| crystal | space group | system | theory | CQ(¹¹⁵In) [MHz] | spin density integrated over the atom's Voronoi cell [electrons] |
|---|---|---|---|---|---|
| c-indium sesquioxide | - | O-O pair (Oᵢ–Oᵢ), charge +1, spin 1/2, about C1 symmetry, nucleus: In with 6 O at 2.13 to 2.24 Å, 4.89 Å from the atom with the most spin | DD-PBE0 on HSE06 geometries | -82.2 | 0.000 |
| InGaZnO4 | P2/m | Co on Ga's site, Ga and Zn ordered in rows, charge 0, spin 2, about Cs symmetry, nucleus: In with 6 O at 2.16 to 2.24 Å, 3.66 Å from the atom with the most spin | DD-PBE0 on HSE06 geometries | 190 | 0.000 |